Calculated properties

Formula	Space group	Theory	Result
NbHfC2	R-3m, no. 166	r2SCAN	phonon-limited resistivity at 300 K along the most conductive direction (r2SCAN) 19.81 μΩ cm
Ni6CaSi4	P-6m2, no. 187	r2SCAN	phonon-limited resistivity at 300 K along the most conductive direction (r2SCAN) 17.46 μΩ cm; ρ_max/ρ_min over crystal directions in r2SCAN 1.92; phonon contribution to the resistivity at 77 K (Ziman formula, r2SCAN meta-GGA) 2.94 μΩ cm; phonon-limited (1/ρ)(dρ/dT) at T = 300 K from r2SCAN 0.391 % per K; Drude momentum relaxation time at T = 300 K calculated with r²SCAN 16.6 fs; r2SCAN plasma frequency 3.38 eV